DFT results

| Crystal | Functional | Remark | Static dielectric constant |
|---|---|---|---|
| amorphous Hf₀.₅₇La₀.₃₇Zr₀.₀₆Ox | DFT (r2SCAN) | a learned potential made the glass | 22.7 |
| amorphous hafnium aluminum scandium zirconium oxynitride (Hf₀.₅₁Al₀.₂₃Sc₀.₁₈Zr₀.₀₈O₀.₈₄₂N₀.₆₃₅) | DFT (r2SCAN) | a learned potential made the glass | 21.8 |